With RPBE//r²SCAN+rVV10, we obtain for the reaction AlCl3* + NH3(g) → AlCl3(NH3)* at a top Al atom (originally bonded to 3 O) on bare α-Al2O3(0001) (1.37 nm² cell) (remark: not checked against measurements; a state may be metastable) a reaction energy of the ligand's uptake of 1.35 eV.
Calculations on the reaction Hf(hfac)3* + Cl* + Hhfac(g) → Hf(hfac)4* + HCl(g) at a top Hf atom (originally bonded to 4 O and 3 Cl) on Cl-terminated m-HfO$_2$($\bar{1}$11) (9.2 Cl nm⁻²) (1.31 nm^2 surface supercell) with rev-vdW-DF2//r²SCAN+rVV10 (remark: not checked against measurements; a state may be metastable; crowded by its periodic images; includes the strain of a crowded layer; may include a rearrangement of the surface) yield a reaction energy of the ligand's uptake of -0.05 eV.
With rev-vdW-DF2//r²SCAN+rVV10, we obtain for the reaction Hf* + F* + CH3COOH(g) → Hf(CH3COO)* + HF(g) at a top Hf atom (originally bonded to 6 F) on HfF$_4$ surface with (100) orientation (1.52 nm^2 surface supercell) (remark: not checked against measurements) a reaction energy of the ligand's uptake of -0.62 eV.
With RPBE//r²SCAN+rVV10, we obtain for the reaction ScI2* + F* + HI(g) → ScI3* + HF(g) at a top Sc atom (originally bonded to 5 F) on ScF$_3$(100) at its fivefold site (1.62 nm^2 surface supercell) (remark: not checked against measurements; a state may be metastable) a reaction energy of the ligand's uptake of 1.45 eV.
With RPBE//r²SCAN+rVV10, we obtain for the reaction Zr(NMe2)* + F* + Ga(NMe2)3(g) → Zr(NMe2)2* + GaF(NMe2)2(g) at the added Zr atom (originally bonded to 6 F) on β-ZrF$_4$(100) decorated with a single ZrF$_4$ unit (1.54 nm^2 surface supercell) (remark: not checked against measurements; a state may be metastable) a reaction energy of the ligand's uptake of 0.51 eV.
Calculations on the reaction Y(CH3)* + F* + Al(CH3)3(g) → Y(CH3)2* + AlF(CH3)2(g) at a top Y atom (originally bonded to 8 F) on YF$_3$ surface with (010) orientation (1.66 nm^2 surface supercell) with rev-vdW-DF2//r²SCAN+rVV10 (remark: not checked against measurements) yield a reaction energy of the ligand's uptake of 0.82 eV.
With RPBE//r²SCAN+rVV10, we obtain for the reaction HfCl3* + F* + SiCl4(g) → HfCl4* + SiFCl3(g) at the added Hf atom (originally bonded to 6 F) on HfF$_4$(100) + 1 HfF$_4$ unit (1.52 nm^2 surface supercell) (remark: not checked against measurements; a state may be metastable) a reaction energy of the ligand's uptake of -0.09 eV.
With HSE06-D3(BJ)//r²SCAN+rVV10, we obtain for the reaction Ti(OCH3)3* + CH3OH(g) → Ti(OCH3)4* + H* (on O) at a top Ti atom (originally bonded to 5 O) on clean (101) surface of anatase TiO$_2$ (1.55 nm^2 surface supercell) (remark: not checked against measurements; a state may be metastable) a reaction energy of the ligand's uptake of -0.53 eV.
With HSE06-D3(BJ)//r²SCAN+rVV10, we obtain for the reaction Zr* + F* + Hhfac(g) → Zr(hfac)* + HF(g) at a top Zr atom (originally bonded to already come out onto the surface, 6.4 Å from its site, and has 6 F) on m-ZrO$_2$($\bar{1}$11) fluorinated to 18.0 F per nm² (surface: rebuilt, cell area: 1.33 nm²) (remark: not checked against measurements; the surface has many rebuilt forms, and lower ones may exist; the surface is metastable, as it has a lower form) a reaction energy of the ligand's uptake of -0.35 eV.
With ωB97M-V//r²SCAN+rVV10, we obtain for the reaction Cd* + F* + HCl(g) → CdCl* + HF(g) at a top Cd atom (originally bonded to 7 F) on CdF2(111) (1.50 nm² cell) (remark: not checked against measurements) a reaction energy of the ligand's uptake of -0.76 eV.
With ωB97M-V//r²SCAN+rVV10, we obtain for the reaction Y(acac)* + F* + Hacac(g) → Y(acac)2* + HF(g) at a top Y atom (originally bonded to 3 O and 3 F) on fluorinated bixbyite Y$_2$O$_3$(111) with 3.1 F/nm² (1.94 nm^2 surface supercell) (remark: not checked against measurements; a state may be metastable) a reaction energy of the ligand's uptake of 0.06 eV.
Calculations on the reaction Ag* + NH3(g) → Ag(NH3)* at a top Ag atom (originally bonded to 4 Cl) on AgCl(100) (1.81 nm² cell) with r²SCAN+rVV10 (remark: not checked against measurements; the whole slab distorted, so it may not be the real surface) yield a reaction energy of the ligand's uptake of -0.84 eV.
Calculations on the reaction Mg(HCOO)* + F* + HCOOH(g) → Mg(HCOO)2* + HF(g) at a top Mg atom (originally bonded to 5 F) on MgF2(110) (1.58 nm² cell) with ωB97M-V//r²SCAN+rVV10 (remark: not checked against measurements; a state may be metastable) yield a reaction energy of the ligand's uptake of 0.15 eV.
Calculations on the reaction Al(OCH3)2* + F* + Si(CH3)3(OCH3)(g) → Al(OCH3)3* + SiF(CH3)3(g) at a top Al atom (originally bonded to 4 F and 2 O) on AlOF in the amorphous phase (surface: rebuilt, cell area: 1.39 nm²) with rev-vdW-DF2//r²SCAN+rVV10 (remark: not checked against measurements; one site of one small amorphous model) yield a reaction energy of the ligand's uptake of -0.18 eV.
Calculations on the reaction Sn* + F* + SiH4(g) → SnH* + SiH3F(g) at a top Sn atom (originally bonded to 6 F) on SnF$_4$ surface with (001) orientation (1.65 nm^2 surface supercell) with rev-vdW-DF2//r²SCAN+rVV10 (remark: not checked against measurements; a state may be metastable) yield a reaction energy of the ligand's uptake of -1.02 eV.
With HSE06-D3(BJ)//r²SCAN+rVV10, we obtain for the reaction Hf(CH3COO)* + CH3COOH(g) → Hf(CH3COO)2* + H* (on O) at a top Hf atom (originally bonded to 6 O) on clean ($\bar{1}$11)-oriented slab of monoclinic HfO$_2$ (1.31 nm^2 surface supercell) (remark: not checked against measurements; a state may be metastable) a reaction energy of the ligand's uptake of -2.11 eV.
With rev-vdW-DF2//r²SCAN+rVV10, we obtain for the reaction Ga(OCH3)* + F* + CH3OH(g) → Ga(OCH3)2* + HF(g) at a top Ga atom (originally bonded to 5 F) on GaF$_3$(01$\bar{1}$2) at its fivefold site (2.01 nm^2 surface supercell) (remark: not checked against measurements; a state may be metastable) a reaction energy of the ligand's uptake of 0.24 eV.
With RPBE//r²SCAN+rVV10, we obtain for the reaction In* + iPrOH(g) → In(OiPr)* + H* (on O) at a top In atom (originally bonded to 5 O) on clean bixbyite In$_2$O$_3$(111) (1.78 nm^2 surface supercell) (remark: not checked against measurements; a state may be metastable) a reaction energy of the ligand's uptake of 0.17 eV.
Calculations on the reaction Mg(OCH3)* + CH3OH(g) → Mg(OCH3)2* + H* (on O) at a top Mg atom (originally bonded to 5 O) on bare MgO(100) (1.41 nm² cell) with rev-vdW-DF2//r²SCAN+rVV10 (remark: not checked against measurements; a state may be metastable) yield a reaction energy of the ligand's uptake of -1.36 eV.
Calculations on the reaction Hf(CH3)3* + F* + CH4(g) → Hf(CH3)4* + HF(g) at a top Hf atom (originally bonded to 6 F) on amorphous HfOF2 (1.39 nm² cell) with rev-vdW-DF2//r²SCAN+rVV10 (remark: not checked against measurements; one site of one small amorphous model) yield a reaction energy of the ligand's uptake of 2.59 eV.
With r²SCAN+rVV10, we obtain for the reaction AlBr* + F* + HBr(g) → AlBr2* + HF(g) at a top Al atom (originally bonded to 5 F) on AlF$_3$ in the amorphous phase (1.39 nm^2 surface supercell) (remark: not checked against measurements; one site of one small amorphous model) a reaction energy of the ligand's uptake of 0.53 eV.
With rev-vdW-DF2//r²SCAN+rVV10, we obtain for the reaction Mg(NMe3)* + NMe3(g) → Mg(NMe3)2* at a top Mg atom (originally bonded to 5 Cl) on MgCl$_2$ surface with (10$\bar{1}$4) orientation (1.56 nm^2 surface supercell) (remark: not checked against measurements; a state may be metastable) a reaction energy of the ligand's uptake of -0.16 eV.
Calculations on the reaction Ni* + CO(g) → Ni(CO)* at a top Ni atom (originally bonded to 5 Cl) on NiCl$_2$ surface with (10$\bar{1}$4) orientation (1.44 nm^2 surface supercell) with RPBE//r²SCAN+rVV10 (remark: not checked against measurements) yield a reaction energy of the ligand's uptake of -0.38 eV.
Calculations on the reaction Zn* + F* + SiBr4(g) → ZnBr* + SiFBr3(g) at a top Zn atom (originally bonded to 4 F and 1 O) on fluorinated (10$\bar{1}$0) facet of wurtzite-phase ZnO carrying 11.9 F per square nanometre (1.34 nm^2 surface supercell) with rev-vdW-DF2//r²SCAN+rVV10 (remark: not checked against measurements; the surface is metastable, as it has a lower form) yield a reaction energy of the ligand's uptake of -1.20 eV.
With rev-vdW-DF2//r²SCAN+rVV10, we obtain for the reaction Si* + CH3SH(g) → Si(SCH3)* + H* (on O) at a top Si atom (originally bonded to 4 O) on amorphous SiO$_2$ (1.4 free OH per nm²) (1.45 nm^2 surface supercell) (remark: not checked against measurements; one patch of a glass that a learned potential made; the site is in a strained three-membered ring; the surface is metastable, as it has a lower form) a reaction energy of the ligand's uptake of -0.99 eV.
Calculations on the reaction Co* + Cl* + CH4(g) → Co(CH3)* + HCl(g) at a top Co atom (originally bonded to 5 Cl) on CoCl2(10-14) (1.49 nm² cell) with rev-vdW-DF2//r²SCAN+rVV10 (remark: not checked against measurements; another spin state is close in energy) yield a reaction energy of the ligand's uptake of 2.34 eV.
With HSE06-D3(BJ)//r²SCAN+rVV10, we obtain for the reaction Ga* + F* + CH4(g) → Ga(CH3)* + HF(g) at a top Ga atom (originally bonded to 3 F and 2 O) on fluorine-passivated β-Ga$_2$O$_3$(010) with 11.6 fluorine atoms per nm² (1.37 nm^2 surface supercell) (remark: not checked against measurements; the surface is metastable, as it has a lower form) a reaction energy of the ligand's uptake of 0.69 eV.
With RPBE//r²SCAN+rVV10, we obtain for the reaction Cu(hfac)* + Hhfac(g) → Cu(hfac)2* + 0.5 H2(g) at the added Cu atom (originally bonded to 3 Cu) on Cu(111) with a single adatom (1.37 nm^2 surface supercell) (remark: not checked against measurements; a state may be metastable; crowded by its periodic images) a reaction energy of the ligand's uptake of 1.26 eV.
Calculations on the reaction In* + F* + HNMe2(g) → In(NMe2)* + HF(g) at a top In atom (originally bonded to 6 F) on InF$_3$ surface with (01$\bar{1}$2) orientation (1.17 nm^2 surface supercell) with ωB97M-V//r²SCAN+rVV10 (remark: not checked against measurements) yield a reaction energy of the ligand's uptake of 0.26 eV.